Calculations on an O atom (bonded to 2 In and 2 Zn; 3.44 Å from the defect) at interstitial H (charge -1; as a hydroxyl; nearest metals Zn at 2.4 Å, Zn at 2.4 Å, Zn at 2.5 Å, In at 2.7 Å and Ga at 2.8 Å) in amorphous-phase InGaZnO4 with LAK on r²SCAN geometries (remark: such values missed their lab check; a learned potential made the glass; metals trap two of the electrons, and in HSE06 such forms are almost never as stable as charge +1; includes a lasting rearrangement of the glass) yield a NQCC C_Q for ¹⁷O of 1.07 MHz.